First-principles data

Crystal & Space group & System & Theory & Remark & Result \\
\hline
TlInO$_2$ & Ima2 & - & DFT-PBEsol & - & electron effective mass m* 0.60 m0 \\
MnRu$_3$Al$_2$ & P4/mmm & - & DFT (LDA) & not the ground state & net magnetization 0.35 Bohr magnetons per atom \\
YAl$_3$B$_2$N$_6$ & P3m1 & at 10 GPa & PET-OMat-S (machine-learned potential) & - & atomic volume 9.7 Å^3/atom \\
Fe$_4$Co$_3$Pt$_2$ & Imm2 & - & DFT-r2SCAN & - & D(E) averaged from about 0.2 eV below to about 0.2 eV above E$_F$ 0.507 states/eV per atom; spin polarization ratio near the Fermi energy -49.00 %; maximum local spin moment 3.144 Bohr magnetons \\
HfSe3 & P21/m & -1% biaxial strain in the (001) plane & r2SCAN+D3(BJ) & - & strong-absorption edge at α = 10 × 10⁴ cm⁻¹ 1.708 eV; power reflection coefficient at 589 nm 33.89 %; optical constant n at 589 nm 3.513; 589 nm extinction coefficient 0.943; optical constant n at 193 nm 1.870; 193 nm extinction coefficient 2.171 \\
Nb3W3Ga2 & R32 & +1% biaxial strain in the (11-20) plane & CHGNet 0.3.0 (machine-learned potential) & - & atomic volume 16.8 Å^3/atom \\
TiCuAgF8 & P3m1 & at 16 GPa & HSEsol & doubtful & net magnetization 0.11 Bohr magnetons per atom \\
spinel zinc gallium oxide & Fd$\bar{3}$m & +0.8% axial strain in the [001] direction & DFT-r2SCAN & - & strain energy per atom 0.308 meV/atom; uniaxial stress σ (positive in tension) 1.267 GPa \\
BaCaRh$_4$In$_2$ & P2/m & - & DFT-PBEsol & - & D(E) averaged from about 0.2 eV below to about 0.2 eV above E$_F$ 0.743 states/eV per atom \\
Pd$_4$In$_3$Sn$_2$Sb & P3m1 & - & DFT-r2SCAN & - & ΔH$_f$ -0.43 eV/atom \\
CoAg$_2$Cu$_2$Al$_5$ & Cm & - & DFT-PBEsol & - & D(E) averaged from about 0.2 eV below to about 0.2 eV above E$_F$ 0.300 states/eV per atom \\
Ba$_2$MnSO$_6$ & P4/mmm & - & DFT-HSE06 & not the ground state & D(E) averaged from about 0.2 eV below to about 0.2 eV above E$_F$ 0.087 states/eV per atom; spin polarization ratio near the Fermi energy 28.99 %; maximum local spin moment 3.592 Bohr magnetons \\
IrCoAl2 & P4/mmm & +3% biaxial strain in the (001) plane & DFT-PBEsol & - & D(E) averaged from about 0.2 eV below to about 0.2 eV above E$_F$ 0.320 states/eV per atom; average Fermi velocity 4.078 10⁵ m/s; spin polarization ratio near the Fermi energy 20.20 %; maximum local spin moment 0.354 Bohr magnetons; strain energy per atom 25.60 meV/atom; average of the two in-plane principal stresses (tension taken as positive) 10.76 GPa \\
CdBe4S2Se3 & Imm2 & - & r2SCAN+rVV10 & doubtful & hole eff. mass (directional harmonic avg.) 0.563 m0 \\
YAu$_4$In & Cmmm & - & DFT-PBEsol & - & atomic volume 20.3 Å^3/atom \\
Ba3Al2O6 & I4/mmm & - & DFT-r2SCAN & - & electron effective mass m* 1.04 m0 \\
Rb$_3$KCd$_2$Pb$_2$ & Pm & - & DFT-r2SCAN & - & B$_0$ 13 GPa \\
In5GaN3As3 & Cm & - & DFT-r2SCAN & - & D(E) averaged from about 0.4 eV below to about 0.4 eV above E$_F$ 0.127 states/eV per atom \\
Hf$_2$CN$_4$ & P$\bar{3}$m1 & - & PET-OMat-S+D3(BJ) (machine-learned potential) & - & lowest q = 0 optical phonon frequency ν$_{opt}$ (minus sign if imaginary) 116.4 cm⁻¹ \\
C4H9N & P21/c & +4.5% shear strain between [100] and [010] & CAM-B3LYP & doubtful: the cell may not be fully relaxed & theoretical minimum direct band gap 8.683 eV \\
ScHf$_3$C$_2$Te$_2$ & P3m1 & - & MACE-MPA-0 (machine-learned potential) & - & lowest q = 0 optical phonon frequency ν$_{opt}$ (minus sign if imaginary) 62.53 cm⁻¹ \\
Mg3HfTi2Ag6 & Cmmm & +1% uniaxial strain along [100] & HISS & - & D(E) averaged from about 0.4 eV below to about 0.4 eV above E$_F$ 0.389 states/eV per atom; spin polarization ratio near the Fermi energy 3.95 %; maximum local spin moment 1.301 Bohr magnetons \\
FeCo & R$\bar{3}$m & - & rMS-RPBEl & - & ΔH$_f$ 0.01 eV/atom \\
CaZrSO6 & P312 & - & DFT-PBEsol & doubtful & hole eff. mass (directional harmonic avg.) 3.666 m0 \\
CdZnSe$_2$ & Pna2$_1$ & - & DFT-HSE06 & - & ΔH$_f$ -0.81 eV/atom \\
Al$_3$Se$_2$S & P3m1 & - & r2SCAN+D3(BJ) & - & mass density 3.159 g cm⁻³; mean nearest-neighbor separation 2.396 angstrom; unit-cell parameter a 3.678 angstrom; lattice constant c 24.32 angstrom; Al-site bond length averaged over the 4 nearest neighbours 2.440 angstrom \\
MnFe$_{11}$Pt$_2$Pd$_2$ & Amm2 & - & DFT-PBEsol & - & distance from Pd to its farthest first-shell neighbor 2.661 angstrom \\
ilmenite-type MgGeO3 & R-3 & +1% uniaxial strain along [0001] & rigid-ion Morse (force field) & - & strain energy per atom 0.839 meV/atom; uniaxial stress σ (positive in tension) 2.683 GPa \\
Zn$_7$Cu & Fmmm & -4.5% biaxial strain in (010), no Poisson relaxation & DFT-HSE06 & doubtful: the k-mesh, or the interpolation on it, may be too coarse & D(E) averaged from about 0.2 eV below to about 0.2 eV above E$_F$ 0.244 states/eV per atom \\
Sc$_2$NiGa & P4/mmm & - & DFT-PBEsol & - & ΔH$_f$ -0.58 eV/atom \\
KVN$_2$ & Fd$\bar{3}$m & - & DFT-PBEsol & - & lowest q = 0 optical phonon frequency ν$_{opt}$ (minus sign if imaginary) -152.4 cm⁻¹; double refraction (n$_e$ − n$_o$) 0.000 \\
Mn$_3$Cu$_2$Ag$_3$ & Immm & in the Mn$_3$Cu$_2$Zn$_3$ lattice & DFT-PBEsol & - & net magnetization 1.31 Bohr magnetons per atom \\